Simulation summary

We ran r2SCAN+rVV10 on the band of the antisymmetric Hf-O stretch of O bonded to four Hf (one mode per cell) at the reacting site before the step O-H* + O-Hf(OH)3* → (O)2Hf(OH)2* + H2O (earlier: HfCl4 binds at O-H and loses Cl as HCl, then H2O replaces the grafted group's Cl with OH, releasing HCl (three times)) on hydroxylated m-HfO2(-111) with 2.3 terminal and 2.3 bridging OH groups per nm² (1.3 nm² cell) (remark: such values missed their lab check in r2SCAN+rVV10; less sure, as it couples to atoms that were held) and found that its ν̃_harm is 533 cm^-1 and its ν̃_harm with H replaced by ²H is 526 cm^-1.

When a Cl atom (bonded to Ti, and to Ga of the surface; one of 4 alike) of intact adsorbed TiCl4 on bare GaN(10-10) (coverage 1.01 per nm²) is calculated with HSE06 ΔSCF on r2SCAN+rVV10 geometries (remark: its lab check passed, but had no case like this; partly dissociated, with a bond stretched by over 18%), the binding energy E_b of the chlorine 2p3/2 level with respect to the vacuum level of the surface without adsorbates (calibrated to one measured line) is 203.85 eV.

When the reaction Cl* + H* → HCl(g) (recombinative desorption) at two bonded surface atoms (Ga-Cl and As-H) on otherwise clean GaAs(110) (1.35 nm² cell) is calculated with transition-state theory on rev-vdW-DF2//r2SCAN+rVV10 (remark: r2SCAN+rVV10 missed its lab check on barriers), the base-10 logarithm of the barrier-crossing rate constant in s⁻¹ at 400 °C is 4.1, the base-10 logarithm of the barrier-crossing rate constant in s⁻¹ at 550 °C is 5.7 and the base-10 logarithm of the barrier-crossing rate constant in s⁻¹ at 700 °C is 6.9.

When an In atom (bonded to 6 O at 2.06 to 2.36 Å) in amorphous InGaZnO_x (In/Ga/Zn molar ratio 4/1/1) (defect-free, quenched sample 6) is calculated with DFT-r2SCAN (remark: such values missed their lab check, which had only other elements; a learned potential made the glass), the nuclear quadrupole interaction constant C_Q(¹¹⁵In) is 95 MHz and the η (EFG) is 0.47.

We ran HSE06 on r2SCAN geometries on an O atom (bonded to 2 In, 1 Ga and 1 Zn; 2.87 Å from the defect) at an O vacancy (charge +2; the missing O was bonded to 2 In, 1 Ga and 1 Zn; nearest metals In at 2.3 Å, Zn at 2.3 Å, In at 2.9 Å, Ga at 2.9 Å and Ga at 3.4 Å) in amorphous InGaZnO_x (In/Ga/Zn molar ratio 2/3/1) (remark: such values missed their lab check; a learned potential made the glass) and found that its ¹⁷O quadrupolar coupling constant C_Q is 3.39 MHz.

When the La-La pair (La(Al)–La(Al)) in sapphire (Al2O3) (charge +1, spin 1/2, about C1 symmetry, nucleus: O with 4 Al at 1.84 to 1.99 Å, 2.57 Å from the atom with the most spin) is calculated with DFT-HSE06, the PAW-sphere p spin population of the atom is 0.021 electrons.

We ran rev-vdW-DF2 on an ordered monolayer of the alkene C12H7F17 (Ge-H* + R-CH=CH2 → Ge-CH2CH2R*, R = 1H,1H,2H,2H-perfluorodecyl) on Ge(111), with one H on each top Ge atom (remark: not checked against measurements; a small difference, which magnifies errors) and found that its ΔE_rxn per additional molecule for a coverage change from 2.41 to 2.89 nm⁻² (exothermic if negative) is -2.7 eV and its ΔE_rxn per additional molecule for a coverage change from 2.89 to 3.61 nm⁻² (exothermic if negative) is -1.6 eV.

We ran HSE06 on r2SCAN geometries on an O atom (bonded to 3 Ga and 1 Zn; to 2 Ga and 1 Zn without the defect; 2.57 Å from the defect) at an O vacancy with one H 2.4 Å away (charge -1; as H on metal; the missing O was bonded to 2 Ga and 1 Zn; the metals nearest to the vacant site are Ga at 1.5 Å, Zn at 1.7 Å, Ga at 2.1 Å, Ga at 2.6 Å and Ga at 2.9 Å) in amorphous GaZnO_x (Ga/Zn = 5/1) (remark: such values missed their lab check; a learned potential made the glass; metals trap two of the electrons) and found that its ¹⁷O quadrupolar coupling constant C_Q is 2.16 MHz.

We ran r2SCAN+rVV10 on a 6-atom Re cluster on bare NiAl(110) (remark: this method missed its lab check; reactions weren't searched for, so a lower one may exist) and found that its energy of the configuration with broken surface bonds relative to the lowest-energy intact one is 0.14 eV.

When a surface Zr atom (bonded to 6 O, and to O of the adsorbate; 1.6 Å below the adsorbate-free surface's top heavy atom) beside intact adsorbed CO2 on ZrO2(-111) (monoclinic, hydroxylated, bridging OH at 4.5 nm⁻²) (coverage 0.75 per nm²) is calculated with HSE06 ΔSCF on r2SCAN+rVV10 geometries (remark: its lab check passed, but had no case like this; a bond of the surface opens; less sure for a transition metal in a compound), the E_B(Zr 3d5/2) − E_B(substrate Zr 3d5/2) is 0.09 eV.

We ran optB88-vdW//rev-vdW-DF2 on the reaction Ni(tmeda)(C2H4)Cl* → Ni(tmeda)Cl* + C2H4* on Al-terminated Ni2Al3(10-11) (tmeda: tetramethylethylenediamine) (remark: the same calculation in rev-vdW-DF2 missed its lab check; the saddle has no imaginary mode on a rigid slab; the top lies below the separated reactants or products) and found that its E_TS − E_IS, with the adsorbed reactant as initial state is -0.03 eV.

We ran HSE06 on r2SCAN geometries on a Ga atom (bonded to 4 O at 1.83 to 1.91 Å) (the highest in coupling of 3 such) in amorphous InGaZnO_x (In/Ga/Zn molar ratio 1/4/1) (defect-free, quenched sample 8) (remark: such values missed their lab check; a learned potential made the glass) and found that its ⁷¹Ga NMR quadrupolar coupling parameter C_Q is 12.3 MHz.

When Co(CH3N(CH2)CH2CH2N(CH3)CH3)Cl2* → CoCl2* + CH3N(CH2)CH2CH2N(CH3)CH3* on CoSi2(110) (mixed Co/Si termination) is calculated with RPBE//rev-vdW-DF2 (remark: the top lies below the separated reactants or products), the E_TS − E_IS, with the adsorbed reactant as initial state is -0.02 eV.

We ran r2SCAN+rVV10//rev-vdW-DF2 on the reaction Ru(acac)2(CO)2(g) + 11 CH3CH2OH(g) → Ru(s) + 11 CH3CHO(g) + 6 C2H4(g) + 6 H2O(g) (acac: acetylacetonate) (remark: this method missed its lab check, putting depositions too far uphill) and found that its reaction energy from total electronic energies is 10.81 eV, its ΔG_rxn (200 °C, each gas at 1 bar) is 0.86 eV, its ΔG_rxn (300 °C, each gas at 1 bar) is -0.91 eV and its ΔG_rxn (400 °C, each gas at 1 bar) is -2.66 eV.

When an O atom (bonded to 2 In and 1 Ga; 2.66 Å from the defect) at an O vacancy (charge +2; the missing O was bonded to 2 In, 1 Ga and 1 Zn; nearest metals Ga at 2.1 Å, In at 2.3 Å, Zn at 2.6 Å, In at 3.1 Å and Zn at 3.3 Å) in amorphous InGaZnO_x (In/Ga/Zn molar ratio 1/2/1) is calculated with DFT-r2SCAN (remark: such values missed their lab check; a learned potential made the glass), the ¹⁷O quadrupolar coupling constant C_Q is 4.42 MHz and the η (EFG) is 0.29.

We ran r2SCAN + one-dimensional multiphonon theory with HSE06 coupling on Ti on Si's site next to interstitial H in beta-Si3N4 (space group P63/m) (net spin 0 μB at charge +1 and 1 μB at charge 0, in a metastable form at charge 0) (remark: from an extrapolated curve; other routes probably dominate; depends on where the coupling is taken; such values missed their lab check badly, and real capture can be far faster) and found that its electron trapping cross-section at 300 K, direct multiphonon mechanism, trap charge +1 before capture is 2.1e-22 cm².